TiNa₄Se₄ (space group Pnma, No. 62), gap: HSE06, wavelength: 589, thickness: 500; r²SCAN with spin-orbit coupling, by independent particles and with the shift to HSE06's gap, at 589 nm; refractive index at 589 nm, if that lies below the direct gap with spin-orbit coupling: 2.35; birefringence at 589 nm, if that lies below the direct gap with spin-orbit coupling: 0.055
Be₂Ba₇O₆Te₃ (space group R3̄m, No. 166), gap: HSE06, wavelength: 589, thickness: 500; r²SCAN with spin-orbit coupling, by independent particles and with the shift to HSE06's gap, at 589 nm; refractive index at 589 nm, if that lies below the direct gap with spin-orbit coupling: 2.17; birefringence at 589 nm, if that lies below the direct gap with spin-orbit coupling: 0.030
Sn₂LuCsO₆ (space group Cmcm, No. 63), gap: HSE06, wavelength: 589, thickness: 500; r²SCAN with spin-orbit coupling, by independent particles and with the shift to HSE06's gap, at 589 nm; refractive index at 589 nm, if that lies below the direct gap with spin-orbit coupling: 1.74; birefringence at 589 nm, if that lies below the direct gap with spin-orbit coupling: 0.106